We ran HSE06 on a (010) slab of NbVO5 (space group Cm, monoclinic) (5.5 Å slab) and found that its ionization potential is 7.64 eV.